Compound	System	Theory	Remark	ε(0/-2) − E_VBM, a-Hf0.5Zr0.5O2 [eV]
interstitial oxygen near the interface between amorphous Hf0.5Zr0.5O2 and the underlying amorphous SiO2	1.2 Å into the amorphous Hf0.5Zr0.5O2 from interface 1, bonded to 3 Zr at charge +1, bonded to 3 Zr at charge -2	HISS	one site in one model; includes a wider rearrangement of the stack; the defect moves or rebonds away from this site; not converged with the cell's size; the same calculation in HSE06 missed its lab check	2.04